Simulation summary

compound  symmetry  system  theory  remark  result
RuGaF6  R-3  neutral Ga-on-Ru antisite, 32-atom cell  GGA-PBEsol  -  net spin magnetic moment per cell 3 μB; largest local spin magnetic moment μ_spin 0.692 μB
rhombohedral PtBa4O6  R-3c  neutral Ba(i) center, supercell size: 44 atoms  r²SCAN+D3(BJ)  -  net spin magnetic moment per cell 2 μB; largest local spin magnetic moment μ_spin 0.460 μB
orthorhombic Sn5Si7  Pmm2  neutral V(Si) center (site 3 of 7), supercell size: 24 atoms  mBEEF  doubtful  net spin magnetic moment per cell 0.203 μB; largest local spin magnetic moment μ_spin 0.034 μB
Cd5ZnS3Se3  R3  As substituting for Se (site 3 of 3), 1 in 12  r²SCAN+D3(BJ)-ATM  -  net spin magnetic moment per cell 0.999 μB; largest local spin magnetic moment μ_spin 0.278 μB
tetragonal CdNa2SiSe4  I-4  vanadium atom occupying a Si lattice site, 1 out of 4  TASK  -  net spin magnetic moment per cell 0.990 μB; largest local spin magnetic moment μ_spin 1.336 μB
elemental silicon-I  -  Ir(Si) center, 1 out of 54  LDA  doubtful  net spin magnetic moment per cell 0.000 μB; largest local spin magnetic moment μ_spin 0.001 μB
cubic monocalcium silicate perovskite  Pm-3m  Ir(Si) center, 1 out of 7  GGA-PBEsol  -  net spin magnetic moment per cell 1 μB; largest local spin magnetic moment μ_spin 0.438 μB
rock salt burnt lime  -  Au(Ca) center, 1 out of 16  PBEsol+SOC  -  net spin magnetic moment per cell 0.965 μB; largest local spin magnetic moment μ_spin 0.386 μB; maximum absolute site-resolved orbital moment m_orb 0.178 μB
Mg2CuInS4  I-42m  Bi substituting for S, 1 in 16  MS1  doubtful  net spin magnetic moment per cell 0.333 μB; largest local spin magnetic moment μ_spin 0.095 μB
tetragonal NiIrSr2O6  I4/m  K(Sr) center, 1 out of 8  r²SCAN+rVV10  -  net spin magnetic moment per cell 19 μB; largest local spin magnetic moment μ_spin 1.777 μB
chalcopyrite copper indium ditelluride  -  Co(Cu) center, 1 out of 8  DD-RSH-CAM  doubtful  net spin magnetic moment per cell 4 μB
cubic strontium scandate (SrSc2O4)  Fd-3m  Cd(Sc) center, 1 out of 8  optB88-vdW  -  net spin magnetic moment per cell 1 μB; largest local spin magnetic moment μ_spin 0.159 μB
monoclinic Zn5CdO6  C2/m  neutral V(Zn) center (site 3 of 3), supercell size: 24 atoms  r²SCAN  -  net spin magnetic moment per cell 2 μB; largest local spin magnetic moment μ_spin 0.188 μB
Cd2SnGeP4  I-4  Bi substituting for Sn, 1 in 4  r²SCAN  doubtful  net spin magnetic moment per cell 0.110 μB; largest local spin magnetic moment μ_spin 0.012 μB
In3Al4AsSb6  R3m  neutral In vacancy (next to 1 As and 3 Sb), 42-atom cell  GGA-PBEsol  doubtful: it relaxed to a cell whose proportions differ from the given one's by over 8%  net spin magnetic moment per cell 0.548 μB; largest local spin magnetic moment μ_spin 0.084 μB
tetragonal Ir8Mn  I4/mmm  Ru(Ir) center (next to 10 Ir and 2 Mn), 1 out of 24  GGA-PBEsol  doubtful  net spin magnetic moment per cell 3.463 μB
rhombohedral Al6GaP4As3  R3m  neutral Ga(P) center (site 4 of 4), supercell size: 42 atoms  SOGGA  doubtful: the moment doesn't fit the electron count, so bands are partly filled on this k-mesh  net spin magnetic moment per cell 1.75 μB; largest local spin magnetic moment μ_spin 0.290 μB
Fe-langasite Ba3Fe3Si2TaO14  -  neutral Fe(i) center, supercell size: 46 atoms  r²SCAN  not the ground state  net spin magnetic moment per cell 32 μB; largest local spin magnetic moment μ_spin 3.883 μB
c-BN  -  substitutional Cu impurity at the B site, site fraction 1/27  mTASK  -  net spin magnetic moment per cell 2 μB; largest local spin magnetic moment μ_spin 0.724 μB
rhombohedral HgK2Cs2As2  R-3m  neutral V(K) center, supercell size: 28 atoms  MS-B86bl  -  net spin magnetic moment per cell 1 μB; largest local spin magnetic moment μ_spin 0.084 μB
trigonal PtAgRbF6  P312  O(F) center, 16.7% O substitution  r²SCAN+D3(BJ)-ATM  -  net spin magnetic moment per cell 1 μB; largest local spin magnetic moment μ_spin 0.444 μB
cubic GaCoCr4S8  F-43m  P(S) center (next to 1 Co and 3 Cr), 1 out of 32  GGA-PBEsol  doubtful: the moment doesn't fit the electron count, so bands are partly filled on this k-mesh  net spin magnetic moment per cell 36 μB; largest local spin magnetic moment μ_spin 2.517 μB
M-type lutetium orthotantalate  -  P(O) center (3-fold site), 1 out of 16  GGA-PBEsol  -  net spin magnetic moment per cell 1 μB; largest local spin magnetic moment μ_spin 0.399 μB
cubic Co2Ta  Fd-3m  Li(Ta) center, 1 out of 8  r²SCAN  doubtful  net spin magnetic moment per cell 20.29 μB